Computed values

* EI fragmentation C5F10O + e⁻ → [CF3]⁺ + (CF3)2CFCO + 2e⁻ (gas phase), parent molecule: perfluoro(3-methyl-2-butanone): ωB97M-V//ωB97X-D3(BJ) thermodynamic threshold energy at 0 K 12.42 eV